[DFT (r2SCAN)] (105)-oriented YCo₂Ge₂ surface [I4/mmm], no spin: E_surf = 1.57 J/m2
[DFT (r2SCAN)] (130)-oriented FeIr₅ surface [Cmmm]: E_surf = 2.89 J/m2
[DFT (r2SCAN)] Ta5Si3B [P63/mcm], (11-20) surface: E_surf = 2.48 J/m2
[DFT (r2SCAN)] (011)-oriented olivine-type Mg₂SiS₄ surface: E_surf = 0.63 J/m2